1. Ag$_{3}$Co$_{4}$Si$_{4}$ (I$\bar{4}$3m, cubic): MACE-MPA-0 (machine-learned potential) lowest optical-branch frequency at the BZ center (negative for an imaginary mode) -44.82 cm^-1
2. NiAg (R-3m): PET-OMat-S (machine-learned potential) lowest optical-branch frequency at the BZ center (negative for an imaginary mode) 56.36 cm^-1
3. Ga$_{2}$AlB$_{2}$As$_{5}$ (R3m, rhombohedral): DFT-PBEsol lowest optical-branch frequency at the BZ center (negative for an imaginary mode) 47.44 cm^-1
4. RbHS (rubidium hydrosulfide) (Cmcm, orthorhombic), (001) in-plane biaxial strain of +2%: r²SCAN+D3(BJ) lowest optical-branch frequency at the BZ center (negative for an imaginary mode) 50.00 cm^-1, orientationally averaged electronic relative permittivity ε$_{r}$,∞ 2.710, isotropically averaged refractive index n(λ → ∞) 1.646
5. Ti$_{2}$MoCu (P4/mmm, tetragonal): SevenNet-0 (machine-learned potential) lowest optical-branch frequency at the BZ center (negative for an imaginary mode) 88.75 cm^-1
6. ordered Hg$_{0.5}$Zn$_{0.5}$S (Pna2$_{1}$, orthorhombic), +2% (001) biaxial strain, out-of-plane dimension fixed: DFT-PBEsol lowest optical-branch frequency at the BZ center (negative for an imaginary mode) 32.09 cm^-1
7. W2NiAl3 (R-3m): rev-vdW-DF2 lowest optical-branch frequency at the BZ center (negative for an imaginary mode) 115.2 cm^-1
8. Ta$_{2}$V$_{3}$C$_{2}$N$_{3}$ (P3m1, trigonal): SevenNet-l3i5 (machine-learned potential) lowest optical-branch frequency at the BZ center (negative for an imaginary mode) 58.07 cm^-1
9. K$_{2}$RbPS$_{4}$ (I$\bar{4}$2m, tetragonal): DFT-r2SCAN lowest optical-branch frequency at the BZ center (negative for an imaginary mode) 37.87 cm^-1, orientationally averaged electronic relative permittivity ε$_{r}$,∞ 3.054, isotropically averaged refractive index n(λ → ∞) 1.748, double refraction (n$_{e}$ − n$_{o}$) -0.009
10. Cd$_{3}$As$_{2}$O$_{8}$ (P$\bar{1}$, triclinic): DFT-PBEsol lowest optical-branch frequency at the BZ center (negative for an imaginary mode) -38.55 cm^-1
11. ZrSe2I2 (C2/m): PET-OMat-S+D3(BJ) (machine-learned potential) lowest optical-branch frequency at the BZ center (negative for an imaginary mode) 46.38 cm^-1
12. SrCaAu$_{2}$Zn (Imm2, orthorhombic), ε_[001] = -1%, uniaxial: DFT-HSE06 lowest optical-branch frequency at the BZ center (negative for an imaginary mode) 53.60 cm^-1
13. Sc2CuIn (P4/mmm), at 1 GPa: DFT-r2SCAN lowest optical-branch frequency at the BZ center (negative for an imaginary mode) 109.6 cm^-1
14. Sr2RuGa (R3m): DFT-HSE06 lowest optical-branch frequency at the BZ center (negative for an imaginary mode) 70.92 cm^-1
15. TiS$_{2}$ (titanium disulfide) (P6$_{3}$mc, hexagonal), (0001) in-plane biaxial strain of +1.6%: rVV10 lowest optical-branch frequency at the BZ center (negative for an imaginary mode) 24.07 cm^-1
16. Au$_{3}$NbTe$_{4}$ (P$\bar{4}$3m, cubic), (110) in-plane biaxial strain of -2%: DFT-r2SCAN lowest optical-branch frequency at the BZ center (negative for an imaginary mode) 34.30 cm^-1, orientationally averaged electronic relative permittivity ε$_{r}$,∞ 10.09, isotropically averaged refractive index n(λ → ∞) 3.176